Crystal; Symmetry; Functional; Remark; Result
La27Pt17Si; P1; r2SCAN; -; "largest atomic moment 0.02 μB; magnetisation 0.01 T; size of the spin polarisation at Fermi level 1 %"
K3GdI3Br3; R3; r2SCAN+rVV10; the magnetic order is undecided; "largest atomic moment 6.97 μB; magnetisation 0.20 T; lead of parallel spins over the best other order 0.0 meV per magnetic atom"
Sr7CaRu8F48; P-1; r2SCAN; the magnetic order is undecided; "largest atomic moment 1.16 μB; magnetisation 0.00 T; lead of parallel spins over the best other order 0.0 meV per magnetic atom"
ZrMoO4; I4_1/amd; r2SCAN+rVV10; -; "largest atomic moment 1.24 μB; magnetisation 0.00 T; lead of parallel spins over the best other order -4 meV per magnetic atom"
Y15WPt16P16; Fmm2; r2SCAN; the magnetic order is undecided; "largest atomic moment 0.86 μB; magnetisation 0.01 T; size of the spin polarisation at Fermi level 2 %; lead of parallel spins over the best other order 2 meV per magnetic atom"
CoPt2; I4/mmm; r2SCAN; -; "largest atomic moment 2.26 μB; magnetisation 0.76 T; size of the spin polarisation at Fermi level 45 %; lead of parallel spins over the best other order 39 meV per magnetic atom"
FePt8Ga7Sn8; F-43m; r2SCAN; the magnetic order is undecided; "largest atomic moment 3.41 μB; magnetisation 0.00 T; size of the spin polarisation at Fermi level 0.00 %"
Fe3Co4; I4/mmm; r2SCAN; -; "largest atomic moment 3.06 μB; magnetisation 2.35 T; size of the spin polarisation at Fermi level 26 %; lead of parallel spins over the best other order 93 meV per magnetic atom"
Cu2VO3(AsO4); Cm; r2SCAN+U+rVV10; -; "largest atomic moment 0.72 μB; magnetisation 0.00 T; lead of parallel spins over the best other order -6 meV per magnetic atom"
Mn7As10O18Br8; P-1; r2SCAN+U+rVV10; the magnetic order is undecided; "largest atomic moment 4.25 μB; magnetisation 0.07 T; lead of parallel spins over the best other order -3 meV per magnetic atom"
Pt3Ti(SO4)4; P1; r2SCAN; -; "largest atomic moment 1.31 μB; magnetisation 0.00 T"
Co2PS3; P2_1; r2SCAN; -; "largest atomic moment 0.89 μB; magnetisation 0.14 T; size of the spin polarisation at Fermi level 100 %; lead of parallel spins over the best other order 15 meV per magnetic atom"